DFT results

Task: estimate the r²SCAN+rVV10 result for alphaII-vanadyl phosphate (at T = 600 K).
Answer: lattice thermal conductivity 5.0 W/(m K), isotopically pure lattice thermal conductivity 5.0 W/(m K), lattice thermal conductivity in 100 nm grains 4.0 W/(m K), lattice thermal diffusivity 1.5 mm²/s, isochoric heat capacity 3.25 MJ/(m³ K) and heat capacity weighted anharmonic linewidth percent of frequency 3.0